Computed values

Dy1 Rh1 Sb1 in Pnma, #62 was studied in DFT-r2SCAN, where its density equals 10.18 g/cm³, its energy above competing phases equals -54 meV/atom and its states at Fermi level equals 0.46 per eV per atom.
Al1 Au4 Cu5 in P4/m, #83 was studied in DFT-r2SCAN, where its density equals 13.24 g/cm³, its energy above competing phases equals 8 meV/atom, its cohesive energy equals 3.79 eV/atom and its states at Fermi level equals 0.26 per eV per atom.
O48 Pb15 Re1 Zr16 in Cm, #8 was studied in DFT-r2SCAN, where its density equals 7.91 g/cm³, its energy above competing phases equals 90 meV/atom and its cohesive energy equals 6.12 eV/atom.
Within DFT-r2SCAN, V3W3B8 in Pmm2 is found to have a density of 10.33 g/cm³, an energy above competing phases of 22 meV/atom, a cohesive energy of 6.87 eV/atom and a states at Fermi level of 0.32 per eV per atom.
Within DFT-r2SCAN, orthorhombic perovskite NdLuO3 is found to have a density of 8.52 g/cm³ and an energy above competing phases of 12 meV/atom.
In experiments on MgO (Fm-3m), the cohesive energy is 1000 kJ/mol (enthalpy of atomization). In experiments on MgO (periclase, Fm-3m), the density is 3.5 g/cm³. MgO in F-43m was studied in DFT-r2SCAN, where its density equals 2.83 g/cm³ and its cohesive energy equals 5.11 eV/atom.
ordered Cd0.2Zn0.8S in P6_3mc, #186 was studied in DFT-r2SCAN, where its density equals 4.29 g/cm³, its energy above competing phases equals 23 meV/atom and its cohesive energy equals 3.08 eV/atom.
Ag5 Ga2 in C2/c, #15 was studied in r2SCAN+rVV10, where its density equals 9.70 g/cm³, its energy above competing phases equals 24 meV/atom, its cohesive energy equals 3.13 eV/atom and its states at Fermi level equals 0.26 per eV per atom.
Within r2SCAN+rVV10, ZrCu4Ag in F-43m is found to have a density of 9.14 g/cm³, an energy above competing phases of -28 meV/atom, a cohesive energy of 4.44 eV/atom and a states at Fermi level of 0.62 per eV per atom.
Experiment gives CoSbS (willyamite, Pca21) a density of 7.02 g/cm³. Within r2SCAN+rVV10, cobalt antimony sulfide in Pca2_1, #29 (non-spin-polarized) is found to have a density of 7.17 g/cm³ and a cohesive energy of 4.00 eV/atom.
Al1 Cr3 Mn2 Se8 in R-3m, #166 was studied in r2SCAN+rVV10, where its density equals 5.12 g/cm³, its energy above competing phases equals 3 meV/atom and its cohesive energy equals 4.02 eV/atom.
Within r2SCAN+rVV10, SnXe7I8F56 in C2/m is found to have a density of 4.46 g/cm³, an energy above competing phases of 75 meV/atom and a cohesive energy of 2.34 eV/atom.
Within r2SCAN+rVV10, ordered In2Se0.5S2.5 in P3m1, #156 is found to have a density of 4.72 g/cm³, an energy above competing phases of 22 meV/atom and a cohesive energy of 3.60 eV/atom.
gamma-brass Cu5Zn8 was studied in DFT-PBEsol, where its density equals 8.47 g/cm³, its energy above competing phases equals -15 meV/atom and its states at Fermi level equals 0.16 per eV per atom.
Ir7 N16 Ni1 in P1, #1 was studied in DFT-r2SCAN, where its density equals 12.47 g/cm³, its energy above competing phases equals 336 meV/atom, its cohesive energy equals 5.14 eV/atom and its states at Fermi level equals 0.15 per eV per atom.
ordered CdTe0.8S0.2 in R3m, #160 was studied in r2SCAN+rVV10, where its density equals 5.62 g/cm³, its energy above competing phases equals 32 meV/atom and its cohesive energy equals 2.50 eV/atom.